DFT (PBE) run on CuMn₂NiSb₂ (R3m, no. 160), +1.6% [0001] uniaxial strain, lateral dimensions fixed finished: density of states within about 0.2 eV of the Fermi level = 0.331 states/eV per atom, spin polarisation near the Fermi level = 9.16 %, largest spin moment on one atom = 4.016 μB